First-principles data

crystal; space group; functional; DOS within ~0.2 eV of EF [states/eV per atom]; ħω_p (directional average) [eV]; ab-plane unscreened plasma frequency [eV]; direction-averaged ρλ [10⁻¹⁶ Ω m²]; (ρλ)_ab [10⁻¹⁶ Ω m²]; out-of-plane (c-axis) ρλ product [10⁻¹⁶ Ω m²]
MgZr₂Au₃; P4/mmm, no. 123; r2SCAN meta-GGA; 0.685; 6.102; 6.784; 8.587; 6.791; 18.23